{"formula": "adsorbed Cu monomer at a type-B step (triangular microfacet) on Zr(0001)", "xc": "transition-state theory on PBEsol", "remark": "the same calculation in r2SCAN+rVV10 missed its lab check on barriers; only a scale, as the barrier is under 3 kT", "rate per path of hopping on the terrace (25 °C) [s⁻¹]": 3.8e+11, "rate per path of hopping on the terrace (100 °C) [s⁻¹]": 5.2e+11, "rate per path of hopping on the terrace (250 °C) [s⁻¹]": 7.4e+11, "rate per path of hopping on the terrace (400 °C) [s⁻¹]": 9e+11}